Computed values

When K2TeS2 (Cmc21) is calculated with r²SCAN, of the electrons alone, at long wavelengths, the birefringence is 0.823 and the refr. index is 2.390.